DFT results

Q: What does HSE06@PBE give for Cs3AuTe [P63/mmc] (at 2 GPa)?
A: The calculated band gap is 2.00 eV.